When Ge2 Ni1 Pd1 in #11 ((001) biaxial strain, ε = -1.5%) is calculated with SevenNet-l3i5 (machine-learned potential), the strain energy is 1.321 meV atom⁻¹ and the average in-plane normal stress (+ tensile, − compressive) is -0.965 GPa. When Hf1 O4 V1 in #4 (+3% biaxial strain in (010), no Poisson relaxation) is calculated with DFT (PBE) (remark: doubtful), the strain energy is 20.14 meV atom⁻¹. When Al1 In3 N6 Sc2 in #8 ((001) biaxial strain, ε = -1.2%) is calculated with MACE-MPA-0 (machine-learned potential), the strain energy is 2.604 meV atom⁻¹ and the average in-plane normal stress (+ tensile, − compressive) is -3.173 GPa. We ran MACE-MPA-0 (machine-learned potential) on NaFeSn2O6 in C2/c (+0.8% biaxial strain in the (001) plane) (remark: not the ground state) and found that its strain energy is 0.539 meV atom⁻¹ and its average in-plane normal stress (+ tensile, − compressive) is 0.744 GPa. When CaPbF4 in R-3m (-1% biaxial strain in the (0001) plane) is calculated with WC, the strain energy is 0.985 meV atom⁻¹ and the average in-plane normal stress (+ tensile, − compressive) is -1.129 GPa. We ran PBE+D3(BJ) on Nb1 S7 Se1 W3 in #6 ((001) biaxial strain, ε = +2%) and found that its strain energy is 11.62 meV atom⁻¹ and its average in-plane normal stress (+ tensile, − compressive) is 5.101 GPa. When Cd1 Hg1 Mg3 S1 Se4 in #6 ((001) biaxial strain, ε = -1.2%) is calculated with MACE-MPA-0 (machine-learned potential), the strain energy is 2.118 meV atom⁻¹ and the average in-plane normal stress (+ tensile, − compressive) is -1.031 GPa. We ran DFT (PBE) on Mg1 Se2 Zn1 in #156 ((0001) biaxial strain, ε = -0.8%) and found that its strain energy is 1.061 meV atom⁻¹ and its average in-plane normal stress (+ tensile, − compressive) is -0.769 GPa. When CuPt-type InGaAs₂ ((0001) biaxial strain, ε = -1.2%) is calculated with DFT (PBEsol), the strain energy is 3.116 meV atom⁻¹ and the average in-plane normal stress (+ tensile, − compressive) is -1.604 GPa. When Ta1 Ti1 in #65 (ε_[100] = +2.4%, uniaxial) is calculated with CHGNet 0.3.0 (machine-learned potential), the strain energy is 1.022 meV atom⁻¹ and the uniaxial stress (tension positive) is 0.825 GPa. When W2MoN3 in P-6m2 (-1% biaxial strain in the (0001) plane) is calculated with PET-MAD-S 1.6 (machine-learned potential), the strain energy is 3.461 meV atom⁻¹ and the average in-plane normal stress (+ tensile, − compressive) is -5.752 GPa. When Cu1 I4 In1 in #164 ((0001) biaxial strain, ε = -1.2%) is calculated with PBE+D3(BJ), the strain energy is 1.404 meV atom⁻¹ and the average in-plane normal stress (+ tensile, − compressive) is -0.594 GPa. When SnGeBi2Te5 in R3m (-1% biaxial strain in the (0001) plane) is calculated with DFT-LDA, the strain energy is 1.558 meV atom⁻¹ and the average in-plane normal stress (+ tensile, − compressive) is -0.806 GPa. When In4 Li5 in #164 (ε_[112̄0] = +2.4%, uniaxial) is calculated with PET-OMAD-S (machine-learned potential), the strain energy is 1.397 meV atom⁻¹ and the uniaxial stress (tension positive) is 1.020 GPa. When a 2D slab of Bi1 In1 Se3 (-0.8% in-plane biaxial strain) is calculated with CHGNet 0.3.0 (machine-learned potential), the strain energy is 0.270 meV atom⁻¹ and the mean normal membrane stress (tension positive) is -0.208 N/m. When Ba1 O2 Zn1 in #152 ((0001) biaxial strain, ε = +0.75%) is calculated with DFT (PBE), the strain energy is 0.706 meV atom⁻¹ and the average in-plane normal stress (+ tensile, − compressive) is 0.966 GPa.